2H-SnS2 (space group P-3m1), Si substituting for Sn, 11.1% Si by TPSSh => theoretical widest gap near the Fermi level 2.080 eV, theoretical gap between filled and empty levels 2.080 eV; vs measured: SnS2 (P-3m1): band gap = 2.22 eV (single crystal, n-type, grown by chlorine vapor transport)